According to PET-MAD-S 1.6 (machine-learned potential), a neutral vacancy on the vanadium sublattice in V-Ru-Zn compound VRu₂Zn (Fm3̄m, no. 225) (32-atom cell, μ_i = μ_i(pure element)) has a formation energy of 4.8 eV.

According to MACE-MPA-0 (machine-learned potential), the Ti-Nb compound TiNb₁₀ (C2/m, no. 12) has a shear modulus (Hill average) of 28.32 GPa, a Young's modulus (Hill average) of 80.16 GPa, a Poisson's ratio (Hill average) of 0.415, a longitudinal speed of sound in a polycrystal of 4.902 km/s, a transverse speed of sound in a polycrystal of 1.867 km/s and an elastic Debye temperature of 239.9 K.